First-principles data

Compound, Symmetry, Theory, States at the Fermi level [per eV per atom]
IrNi₂YB, No. 123, DFT (r2SCAN), 0.32